{"compound": "CdPbSeTe", "space_group": "P3m1", "system": "on the lattice of CdHgSeTe", "method": "DFT (PBEsol)", "mean distance to the nearest neighbour [Å]": 2.633, "mean distance from the Pb site to its 4 nearest neighbours [Å]": 2.818}
{"compound": "hexagonal Al₃Ni₂Gd", "space_group": "P6/mmm, no. 191", "method": "PBE+U", "energy of formation [eV per atom]": -0.63}
{"compound": "triclinic Li₃AlAs₂Mo₂O₁₄", "space_group": "P1̄, no. 2", "system": "uniaxial strain ε = -1.2% along [001]", "method": "r2SCAN+rVV10", "calculated smallest direct gap [eV]": 3.190}
{"compound": "tetragonal AlRuSc₂O₆", "space_group": "I4/m, no. 87", "method": "MACE-MPA-0 (machine-learned potential)", "remark": "without LO-TO splitting", "top optical phonon [cm⁻¹]": 805}
{"compound": "Fe2Ni2N", "space_group": "P4/mmm", "method": "DFT (PBEsol)", "remark": "doubtful: it includes the strain energy of another functional's geometry", "energy of formation [eV per atom]": -0.03}
{"compound": "monoclinic ordered In₀.₇₅Ga₀.₁₂₅Al₀.₁₂₅N", "space_group": "Pm, no. 6", "system": "3 GPa", "method": "DFT (PBE)", "volume [Å³ per atom]": 14.5}
{"compound": "tetragonal Pb₂FeMnY₂", "space_group": "P4̄m2, no. 115", "method": "DFT (PBEsol)", "volume [Å³ per atom]": 22.5}
{"compound": "alpha-SnSe", "space_group": "Pnma, no. 62", "system": "uniaxial strain ε = +2.25% along [010]", "experiment": "unstrained SnSe (Pnma): smallest direct gap 1.3 eV (bulk)", "method": "DFT (LDA)", "calculated smallest direct gap [eV]": 0.478}